compound; symmetry; system; functional; remark; result
4H-silicon carbide; P63mc; Mo_Si, 4H polytype, +2 charge state, Si site with 4 C neighbors at 1.89–1.90 Å; DFT-r2SCAN; such values missed their lab check; "C 1s binding energy shift relative to defect-free bulk in the initial-state approximation (single atom 1.9 Å from the defect centre) 1.68 eV; initial-state C 1s core-level binding-energy shift relative to the perfect crystal, averaged over 3 atoms 2.0 Å from the defect center 1.52 eV"
C; Fd-3m; interstitial H next to interstitial H, charge 0; DFT-r2SCAN; such values missed their lab check; "C 1s binding energy shift relative to defect-free bulk in the initial-state approximation (single atom 0.2 Å from the defect centre) -1.36 eV; initial-state C 1s core-level binding-energy shift relative to the perfect crystal, averaged over 3 atoms 1.5 Å from the defect center -0.08 eV; C 1s binding energy shift relative to defect-free bulk in the initial-state approximation (single atom 2.2 Å from the defect centre) -1.50 eV; initial-state C 1s core-level binding-energy shift relative to the perfect crystal, averaged over 3 atoms 2.3 Å from the defect center 0.11 eV; initial-state C 1s core-level binding-energy shift relative to the perfect crystal, averaged over 3 atoms 2.7 Å from the defect center 0.13 eV; initial-state C 1s core-level binding-energy shift relative to the perfect crystal, averaged over 3 atoms 2.9 Å from the defect center -0.16 eV"